First-principles data

optB88-vdW predicts that Ga2Al4AsSb5 (Pmm2) (remark: doubtful) has an effective mass of electrons of 0.14 m₀. HSE06 gives BeSe2 (Pnnm) (at 4 GPa) a calculated band gap Eg of 0.91 eV. SCAN+rVV10 predicts that KYbO2 (R-3m) (remark: doubtful) has an effective mass of electrons of 0.64 m₀. r2SCAN+D3(BJ) gives AgSb2F12 (P-1) (+0.8% biaxial strain in the (001) plane) an elastic strain energy of 0.150 meV per atom and a half-trace of the in-plane stress tensor (compression negative) of 0.278 GPa. r²SCAN predicts that ZrVCu₂Pb₄ (No. 99) has a C44 of -87.76 GPa and a largest atomic spin magnetic moment of 2.947 μ_B. HSE06 predicts that chalcopyrite CuGaTe2 (I-42d) (+0.5% uniaxial strain along [110]) has a cell volume per atom of 27.7 Å3/atom. rVV10 predicts that C6H2F4O2 (P21/c) (+2% biaxial strain in the (010) plane) has a lowest ω_opt(Γ) (< 0 if imaginary) of 46.92 1/cm. mBJ gives KSeO₂F (No. 11) a calculated band gap Eg of 4.51 eV. PBEsol predicts that SrIr₂Si₂ (No. 139) (-1.5% strain applied along the [100] axis) has a cell volume per atom of 17.4 Å3/atom. r²SCAN predicts that CaAuGe₂ (No. 63) has a cell volume per atom of 21.4 Å3/atom. EAM (force field) predicts that Ti6W5Al (Immm) (+1.5% uniaxial strain along [100]) has an elastic strain energy of 2.706 meV per atom and a uniaxial stress (tension positive) of 3.443 GPa. r²SCAN gives CoAgSn₆ (No. 148) a lowest ω_opt(Γ) (< 0 if imaginary) of 34.06 1/cm.